With rev-vdW-DF2, we obtain for the bimolecular surface reaction of Al(CH3)3 and RhCl(CO)2 adsorbates to Al(CH3)3Cl and Rh(CO)2 adsorbates on the (100) face of rhodium (remark: this method missed its lab check; DFT didn't follow the whole path; the top lies below the separated reactants or products) an activation energy Ea (reference: reactants adsorbed separately) of -0.06 eV.